r²SCAN predicts that CdGa4ON4 [R3m] (temperature: 300) has a c-axis lattice thermal conductivity at 300 K from the Boltzmann transport equation with r2SCAN of 8.83 W m-1 K-1.
r²SCAN predicts that Hf8C2O [C2/m] has an atomic volume of 17.3 Å³/atom.
r²SCAN gives Li3UO3N [Imm2] an E_form of -2.35 eV per atom.
r2SCAN+U predicts that RaUO4 [Pbcm] has a calculated electronic band gap of 2.71 eV.
r²SCAN gives Li5Pd4Pt [P-6m2] a ρ_calc of 7.96 g/cm3, a formation energy ΔE_cp relative to the most competing phases of 4 meV/atom, an atomization energy per atom of 3.45 eV per atom and a N(E_F) of 0.29 per eV per atom.
r²SCAN predicts that NaLi2Ca3Mg3SbAs2Te3 [P31m] has a ρ_calc of 3.70 g/cm3 and an atomization energy per atom of 3.26 eV per atom.
r²SCAN gives Ga2MoO6 [P42/mnm] a mean refractive index change per unit pressure of -1.39 10⁻³ per GPa, a maximum stress-optic coefficient of 4.57 per TPa, a maximum acousto-optic figure of merit M_2 for longitudinal waves of 3.97 10⁻¹⁵ s³/kg and a Brillouin figure (n⁷p²/ρv)_max of 193.3 10⁻⁹ m² s/kg.
r²SCAN predicts that the (01-12) face of MgAl2Si2 [P-3m1] has a WF of 3.72 eV.
r2SCAN+rVV10 gives TiNb2As2Te2 [P-3m1] (remark: the magnetic order is undecided) a net spin moment of 0.12 μB per atom.
r2SCAN+rVV10 predicts that TlBi [P4/mmm] has a formation energy ΔE_cp relative to the most competing phases of 31 meV/atom.
r²SCAN predicts that BeAlAsTe [R3m] has a net spin moment of 0.00 μB per atom.
r2SCAN, of the electrons alone, at long wavelengths predicts that Hf2TiSiO8 [I-4] has a birefringence δ of 0.115 and an optical index n of 2.172.
r2SCAN+U gives MgFeAlO4 [Imma] (temperature: 300) a r2SCAN+U BTE 4ph share of heat-carrying phonon scattering at T = 300 K of 2.6 % and a thermal-conductivity-weighted median phonon mean free path Λ_50 at 300 K (Boltzmann transport, r2SCAN with Hubbard U) of 92.7 nm.
vdW-DF3-opt2 predicts that LuS2 [P21/c] has an E_form of -1.76 eV per atom.
HSE06 predicts that MgZnTe2 [I-42d] has a calculated electronic band gap of 2.72 eV.
perturbation theory (r2SCAN) gives MoO3 [R3] (temperature: 900, bands: hse06, carriers: electrons, doping: 19) an ε_∞ used in AMSET of 5.2.